DFT results

Calculations on hexagonal ordered Ba<sub>0.5</sub>Sr<sub>0.5</sub>Sn<sub>3</sub> in P-6m2 with r2SCAN yield an average QTAIM atomic volume of Ba of 28.0 Å3, an average QTAIM atomic volume of Sr of 21.7 Å3 and an average QTAIM atomic volume of Sn of 33.1 Å3.
Calculations on Cs4H2ClF in Imma with r2SCAN+rVV10 yield a ΔH<sub>f</sub> of -1.42 eV/atom.